* one Re atom on free-standing graphene with a divacancy whose 4 rim atoms each carry one H: RPBE on r²SCAN+rVV10 geometries (remark: the same calculation in r2SCAN+rVV10 missed its lab check; a lower state that displaces an atom of the sheet isn't counted) most favourable site energy, adatom on the perfect sheet taken as zero -2.63 eV